First-principles data

[r2SCAN+rVV10] In2AsN (P3): net magnetization = 0.00 μB per atom
[r2SCAN meta-GGA] orthorhombic N4Ta3 (No. 62): net magnetization = 0.00 μB per atom